Simulation summary

DD-r2SCAN + one-dimensional multiphonon theory with HSE06 coupling gives interstitial C in monoclinic ZrO2 (P21/c) (net spin 1 μB at charge -3 and 0 μB at charge -4, in a metastable form at charge -3) (remark: one charge is never the lowest (negative U); the same atoms are lower as another defect; the repulsion is overstated; depends on where the coupling is taken; such values missed their lab check badly, and real capture can be far faster) an electron capture cross section by direct multiphonon emission at 300 K for the defect in charge state -3 of 2e-21 cm².

DD-r2SCAN + one-dimensional multiphonon theory with HSE06 coupling gives a Zr–vacancy defect pair (ZrGa–VGa) in β-gallium sesquioxide (Ga sites: CN = 4 to O, d_avg = 1.84 Å, and CN = 4 to O, d_avg = 1.84 Å, M = 2 μB (q = 0), 1 μB (q = -1)) (remark: it has rearranged away from the named sites; one charge is never the lowest (negative U); the host also self-traps holes; from an extrapolated curve; other routes probably dominate; such values missed their lab check badly, and real capture can be far faster) a direct multiphonon-emission cross section for valence-band hole capture at 300 K, q = -1 of 1e-17 cm².

DD-r2SCAN + one-dimensional multiphonon theory with HSE06 coupling gives Al on Si's site next to a vacancy of Si in 4H-SiC (P63mc) (on the hexagonal site of Si and the quasi-cubic site of Si, net spin 1 μB at charge 0 and 2 μB at charge -1, in a metastable form at charge 0) (remark: the same atoms are lower as another defect; may be a broken-symmetry spin state; the spin is unsure; the pair isn't bound at some charges; other routes probably dominate; such values missed their lab check badly, and real capture can be far faster) a direct multiphonon-emission cross section for valence-band hole capture at 300 K, q = -1 of 1.1e-15 cm².

HISS + one-dimensional multiphonon theory with HSE06 coupling predicts that an interstitial W atom (W_i) in m-hafnium(IV) oxide (N↑ − N↓ equivalent to 1 μB at q = +3 and 0 μB at q = +2) (remark: other routes probably dominate; such values missed their lab check badly, and real capture can be far faster) has an electron capture cross section by direct multiphonon emission at 300 K for the defect in charge state +3 of 8.5e-22 cm².

HSE06 + one-dimensional multiphonon theory gives Mo on the Al site (MoAl) in α-aluminum(III) oxide (N↑ − N↓ equivalent to 0 μB at q = +3 and 1 μB at q = +2) (remark: the carrier changes its orbital on the way; the repulsion is overstated; such values missed their lab check badly, and real capture can be far faster) a direct multiphonon-emission cross section for valence-band hole capture at 300 K, q = +2 of 2.2e-21 cm², a direct multiphonon-emission cross section for valence-band hole capture at 150 K, q = +2 of 5.8e-23 cm², a direct multiphonon-emission cross section for valence-band hole capture at 450 K, q = +2 of 1.2e-20 cm², a hole trapping coefficient at 300 K via direct multiphonon emission, trap charge state +2 prior to capture of 1.8e-14 cm³/s and an Ea(σp) near 300 K, q = +2 before capture of 0.12 eV.

r2SCAN + one-dimensional multiphonon theory with HSE06 coupling gives Bi on the La site (BiLa) in A-lanthanum sesquioxide (N↑ − N↓ equivalent to 1 μB at q = -1 and 0 μB at q = -2) (remark: one charge is never the lowest (negative U); the same atoms are lower as another defect; depends on where the coupling is taken; such values missed their lab check badly, and real capture can be far faster) an electron capture cross section by direct multiphonon emission at 300 K for the defect in charge state -1 of 2.1e-16 cm².

HSE06 + one-dimensional multiphonon theory predicts that As on the O site (AsO) in zinc monoxide (ZnO) (N↑ − N↓ equivalent to 1 μB at q = 0 and 0 μB at q = -1) (remark: other routes probably dominate; such values missed their lab check badly, and real capture can be far faster) has an electron capture cross section by direct multiphonon emission at 300 K for the defect in charge state 0 of 2.3e-17 cm², an electron capture cross section by direct multiphonon emission at 150 K for the defect in charge state 0 of 3.9e-17 cm², an electron capture cross section by direct multiphonon emission at 450 K for the defect in charge state 0 of 1.6e-17 cm², an electron capture coefficient Cn at 300 K by direct multiphonon capture, initial charge state 0 of 5.4e-10 cm³/s and a local Arrhenius activation energy of the electron-capture cross-section σn at about 300 K, trap charge 0 before capture of -0.02 eV.

r2SCAN + one-dimensional multiphonon theory with HSE06 coupling gives a Mg–Zn defect pair (MgGa–ZnGa) in gallium mononitride (GaN) (N↑ − N↓ equivalent to 1 μB at q = -1 and 0 μB at q = -2) (remark: the pair isn't bound at some charges; from an extrapolated curve; other routes probably dominate; such values missed their lab check badly, and real capture can be far faster) a direct multiphonon-emission cross section for valence-band hole capture at 300 K, q = -2 of 2.1e-14 cm².

DD-r2SCAN + one-dimensional multiphonon theory with HSE06 coupling predicts that a Zr-site vacancy (VZr) in zircon-type ZrSiO4 (N↑ − N↓ equivalent to 1 μB at q = +1 and 0 μB at q = 0) (remark: the carrier changes its orbital on the way; from an extrapolated curve; near or past the s-wave limit, so it only shows fast capture; such values missed their lab check badly, and real capture can be far faster) has a direct multiphonon-emission cross section for valence-band hole capture at 300 K, q = 0 of 2.4e-14 cm².

HISS + one-dimensional multiphonon theory with HSE06 coupling predicts that a N–O defect pair (N_i–O_i) in elemental silicon (Si) (N↑ − N↓ equivalent to 0 μB at q = +1 and 1 μB at q = 0) (remark: one charge is never the lowest (negative U); one vibration describes it poorly; from an extrapolated curve; other routes probably dominate; such values missed their lab check badly, and real capture can be far faster) has an electron capture cross section by direct multiphonon emission at 300 K for the defect in charge state +1 of 1.8e-16 cm².

DD-r2SCAN + one-dimensional multiphonon theory with HSE06 coupling predicts that Cr on Ti's site in anatase TiO2 (I41/amd) (net spin 1 μB at charge +1 and 2 μB at charge 0) (remark: other routes probably dominate; such values missed their lab check badly, and real capture can be far faster) has an electron capture cross section by direct multiphonon emission at 300 K for the defect in charge state +1 of 6.1e-20 cm².

r2SCAN + one-dimensional multiphonon theory with HSE06 coupling gives Fe on the Hf site (FeHf) in hafnium zirconate (HfZrO4) (Pc, No. 7) (N↑ − N↓ equivalent to 5 μB at q = -1 and 4 μB at q = -2) (remark: the host also self-traps holes; other routes probably dominate; such values missed their lab check badly, and real capture can be far faster) a direct multiphonon-emission cross section for valence-band hole capture at 300 K, q = -2 of 3.9e-24 cm².

r2SCAN + one-dimensional multiphonon theory with HSE06 coupling gives As on the Se site (AsSe) in zinc monoselenide (ZnSe) (N↑ − N↓ equivalent to 1 μB at q = 0 and 0 μB at q = -1) (remark: from an extrapolated curve; near or past the s-wave limit, so it only shows fast capture; such values missed their lab check badly, and real capture can be far faster) a direct multiphonon-emission cross section for valence-band hole capture at 300 K, q = -1 of 3.3e-13 cm².

DD-r2SCAN + one-dimensional multiphonon theory with HSE06 coupling predicts that a Si–vacancy defect pair (SiGa–VGa) in monoclinic indium gallium zinc oxide (InGaZnO4) (P2/m, No. 10) (cation-ordered structure, total magnetic moment 1 μB for q = +1 and 0 μB for q = 0) (remark: one charge is never the lowest (negative U); from an extrapolated curve; such values missed their lab check badly, and real capture can be far faster) has a direct multiphonon-emission cross section for valence-band hole capture at 300 K, q = 0 of 2e-16 cm².

r2SCAN + one-dimensional multiphonon theory with HSE06 coupling predicts that Mg on In's site in bixbyite In2O3 (Ia-3) (on the In site with 6 O neighbours at a mean 2.19 Å, net spin 1 μB at charge 0 and 0 μB at charge -1, in a metastable form at charge -1) (remark: the same atoms are lower as another defect; such values missed their lab check badly, and real capture can be far faster) has an electron capture cross section by direct multiphonon emission at 300 K for the defect in charge state 0 of 2.6e-18 cm².

HISS + one-dimensional multiphonon theory with HSE06 coupling gives a Te–vacancy defect pair (TeAs–VGa) in gallium monoarsenide (GaAs) (N↑ − N↓ equivalent to 1 μB at q = -1 and 0 μB at q = -2) (remark: the carrier changes its orbital on the way; from an extrapolated curve; other routes probably dominate; such values missed their lab check badly, and real capture can be far faster) an electron capture cross section by direct multiphonon emission at 300 K for the defect in charge state -1 of 5e-21 cm².

HISS + one-dimensional multiphonon theory with HSE06 coupling predicts that Li on Al's site in wurtzite AlN (P63mc) (net spin 2 μB at charge 0 and 1 μB at charge -1) (remark: from an extrapolated curve; such values missed their lab check badly, and real capture can be far faster) has a direct multiphonon-emission cross section for valence-band hole capture at 300 K, q = -1 of 4.4e-15 cm².

HISS + one-dimensional multiphonon theory with HSE06 coupling predicts that an O-site vacancy (VO) in rutile tin(IV) oxide (N↑ − N↓ equivalent to 0 μB at q = +2 and 1 μB at q = +1) (remark: from an extrapolated curve; near or past the s-wave limit, so it only shows fast capture; such values missed their lab check badly, and real capture can be far faster) has an electron capture cross section by direct multiphonon emission at 300 K for the defect in charge state +2 of 6.7e-12 cm².

HSE06 + one-dimensional multiphonon theory predicts that a Mg–Ti defect pair (MgSi–TiSi) in beta-trisilicon tetranitride (N↑ − N↓ equivalent to 1 μB at q = +1 and 0 μB at q = 0) (remark: from an extrapolated curve; such values missed their lab check badly, and real capture can be far faster) has a direct multiphonon-emission cross section for valence-band hole capture at 300 K, q = 0 of 6.2e-15 cm², a direct multiphonon-emission cross section for valence-band hole capture at 150 K, q = 0 of 7.1e-15 cm², a direct multiphonon-emission cross section for valence-band hole capture at 450 K, q = 0 of 6.8e-15 cm², a hole trapping coefficient at 300 K via direct multiphonon emission, trap charge state 0 prior to capture of 7.2e-08 cm³/s and an Ea(σp) near 300 K, q = 0 before capture of 0.00 eV.

DD-r2SCAN + one-dimensional multiphonon theory with HSE06 coupling gives Ti on the Ge site (TiGe) in alpha-quartz germanium(IV) oxide (N↑ − N↓ equivalent to 1 μB at q = +1 and 0 μB at q = 0) (remark: the same atoms are lower as another defect; the carrier changes its orbital on the way; from an extrapolated curve; near or past the s-wave limit, so it only shows fast capture; such values missed their lab check badly, and real capture can be far faster) a direct multiphonon-emission cross section for valence-band hole capture at 300 K, q = 0 of 6e-15 cm².

DD-r2SCAN + one-dimensional multiphonon theory with HSE06 coupling predicts that Ge on the Al site (GeAl) in aluminium arsenide (AlAs) (N↑ − N↓ equivalent to 0 μB at q = +1 and 1 μB at q = 0) (remark: from an extrapolated curve; other routes probably dominate; such values missed their lab check badly, and real capture can be far faster) has an electron capture cross section by direct multiphonon emission at 300 K for the defect in charge state +1 of 2.2e-19 cm².

HSE06 + one-dimensional multiphonon theory predicts that an interstitial H atom (H_i) in cuprite red copper oxide (total magnetic moment 0 μB for q = +1 and 1 μB for q = 0, metastable configuration at q = 0) (remark: one vibration describes it poorly; such values missed their lab check badly, and real capture can be far faster) has a direct multiphonon-emission cross section for valence-band hole capture at 300 K, q = 0 of 1.1e-23 cm², a direct multiphonon-emission cross section for valence-band hole capture at 150 K, q = 0 of 1.4e-24 cm², a direct multiphonon-emission cross section for valence-band hole capture at 450 K, q = 0 of 6.6e-23 cm², a hole trapping coefficient at 300 K via direct multiphonon emission, trap charge state 0 prior to capture of 9.2e-17 cm³/s and an Ea(σp) near 300 K, q = 0 before capture of 0.10 eV.

r2SCAN + one-dimensional multiphonon theory with HSE06 coupling predicts that Ge on Cd's site in zinc-blende CdTe (F-43m) (net spin 1 μB at charge +1 and 0 μB at charge 0) (remark: other routes probably dominate; such values missed their lab check badly, and real capture can be far faster) has an electron capture cross section by direct multiphonon emission at 300 K for the defect in charge state +1 of 3.4e-15 cm².

r2SCAN + one-dimensional multiphonon theory with HSE06 coupling predicts that a Ge–Sn defect pair (GeSi–SnSi) in alpha-quartz silicon(IV) oxide (P3_221, No. 154) (N↑ − N↓ equivalent to 1 μB at q = -1 and 0 μB at q = -2) (remark: the same atoms are lower as another defect; the repulsion is overstated; such values missed their lab check badly, and real capture can be far faster) has an electron capture cross section by direct multiphonon emission at 300 K for the defect in charge state -1 of 2.1e-18 cm².

r2SCAN + one-dimensional multiphonon theory with HSE06 coupling predicts that a S–H defect pair (S_C–H_i) in diamond (carbon) (N↑ − N↓ equivalent to 0 μB at q = +1 and 1 μB at q = 0) (remark: the carrier changes its orbital on the way; from an extrapolated curve; other routes probably dominate; such values missed their lab check badly, and real capture can be far faster) has an electron capture cross section by direct multiphonon emission at 300 K for the defect in charge state +1 of 6.1e-16 cm².

HSE06 + one-dimensional multiphonon theory gives an interstitial H atom (H_i) in rhombohedral lanthanum aluminium oxide (N↑ − N↓ equivalent to 1 μB at q = 0 and 0 μB at q = -1) (remark: one charge is never the lowest (negative U); one vibration describes it poorly; from an extrapolated curve; such values missed their lab check badly, and real capture can be far faster) an electron capture cross section by direct multiphonon emission at 300 K for the defect in charge state 0 of 1.4e-14 cm², an electron capture cross section by direct multiphonon emission at 150 K for the defect in charge state 0 of 2.2e-14 cm², an electron capture cross section by direct multiphonon emission at 450 K for the defect in charge state 0 of 1.1e-14 cm², an electron capture coefficient Cn at 300 K by direct multiphonon capture, initial charge state 0 of 2.2e-07 cm³/s and a local Arrhenius activation energy of the electron-capture cross-section σn at about 300 K, trap charge 0 before capture of -0.02 eV.

HISS + one-dimensional multiphonon theory with HSE06 coupling predicts that vanadium (V, which isn't a vacancy) on Hf's site in HfSiO4 (I41/amd) (net spin 2 μB at charge -1 and 3 μB at charge -2) (remark: from an extrapolated curve; the repulsion is overstated; such values missed their lab check badly, and real capture can be far faster) has an electron capture cross section by direct multiphonon emission at 300 K for the defect in charge state -1 of 1.1e-22 cm².